Formula & Case & Method & Remark & E_ads of the molecule (negative = bound) [eV] \\
\hline
a-SiO2 (4.1 OH/nm²) bearing O-MoO2Br* from O-H* + MoO2Br2 → O-MoO2Br* + HBr & H2 adsorbed, slab cell with a surface area of 1.45 nm² & optB88-vdW//r²SCAN+rVV10 & not checked against measurements; one patch of a glass that a learned potential made; the slab has a lower form & -0.17 \\